## CuGeSiP3 (Cm)
DFT-HSE06 results
remark: doubtful: it includes the strain energy of another functional's geometry
formation energy: -0.19 eV/atom

## PdAu2Sn4 (C2/m)
DFT-PBEsol results
formation energy: -0.31 eV/atom

## cation-ordered rock-salt trilithium niobate
optPBE-vdW results
formation energy: -2.67 eV/atom

## KGaTe2 (I-42d)
DFT-r2SCAN results
formation energy: -0.81 eV/atom

## Ag8In2Sn (C2/m)
DFT (LDA) results
remark: doubtful: it includes the strain energy of another functional's geometry
formation energy: -0.01 eV/atom

## Ru2Ni2Cu3 (R3m)
DFT-HSE06 results
remark: doubtful: it includes the strain energy of another functional's geometry
formation energy: 0.24 eV/atom

## W3TaMo2Al2 (Pmm2)
DFT-HSE06 results
formation energy: -0.17 eV/atom

## Cu4Zn2SnGeSe8 (C2)
PBEsol+D3(BJ) results
remark: doubtful: it includes the strain energy of another functional's geometry
formation energy: -0.28 eV/atom

## Y2Nb2C3 (C2/m)
DFT-PBEsol results
formation energy: -0.51 eV/atom

## RbLiTeCl6 (P312)
DFT-HSE06 results
formation energy: -1.26 eV/atom

## La2Pd6Zn (P-3m1)
DFT-PBEsol results
formation energy: -0.74 eV/atom

## YHf2Rh3 (P4/mmm)
DFT-PBEsol results
formation energy: -0.84 eV/atom

## MgGaVS3Se (Cm)
DFT-PBEsol results
formation energy: -0.76 eV/atom

## CaCdFe2Ge4O12 (C2)
DFT-PBEsol results
formation energy: -1.70 eV/atom

## Y3PtPd2Sn3 (P-62m)
DFT-r2SCAN results
formation energy: -1.06 eV/atom

## CaPtSi (P2_13)
SevenNet-0 (machine-learned potential) results
formation energy: -0.98 eV/atom